crystal & symmetry & theory & result \\
\hline
CsGaH4 & P42/nmc & r²SCAN shifted to the HSE06 gap & lowest photon energy with direct absorption coefficient α_dir ≥ 1 μm⁻¹ 5.96 eV; computed absorption threshold measured from the band-gap energy 0.22 eV; lowest photon energy with direct absorption coefficient α_dir ≥ 10 μm⁻¹ 6.09 eV; optical absorption coefficient for vertical transitions at a wavelength of 589 nm 0.00 per μm; η_max of an ideal 0.5 μm thick solar cell (direct transitions only) 0.0 % \\
Sc2ZrZn3 & #164 & r²SCAN & average volume per atom 18.4 Å³ per atom \\
Sr2NiSn6 & #164 & r²SCAN & ωp 4.58 eV; root-mean-square Fermi velocity 7.50 ×10⁵ m/s; electrical resistivity times electron MFP 18.9 ×10⁻¹⁶ Ω m²; minimum plasma frequency 4.05 eV; ωp,max 4.83 eV; resistivity × MFP along the best axis 17.2 ×10⁻¹⁶ Ω m² \\
C9H13NO6 & P21 & HSE & computed VBM–CBM gap 7.04 eV \\
GeTe2O6 & #15 & r²SCAN shifted to the HSE06 gap & refractive index for 589 nm light polarised parallel to the b-axis 1.69; index of refraction at 589 nm for light polarized 21° from the c-axis 1.74; n (λ = 589 nm, E at 56° to a) 1.85 \\
MgNiCo3O8 & R-3m & r²SCAN+U & Ni 3d electron count per atom (filled states) 8.2; DOS-weighted average of E − E_VBM over occupied Ni 3d states -2.46 eV; Co 3d electron count per atom (filled states) 6.9; DOS-weighted average of E − E_VBM over occupied Co 3d states -3.78 eV; O 2p electron count per atom (filled states) 5.0; DOS-weighted average of E − E_VBM over occupied O 2p states -3.34 eV \\
Ir3In7 & #229 & r²SCAN & average volume per atom 21.1 Å³ per atom \\
Sr4CaF10 & I4/m & r²SCAN & first-order pressure coefficient of the electronic gap 71.1 meV/GPa; computed band-gap deformation potential dE_g/d ln V -5.46 eV; computed dE_g^dir/d ln V -5.46 eV; bulk modulus (K) 76.8 GPa \\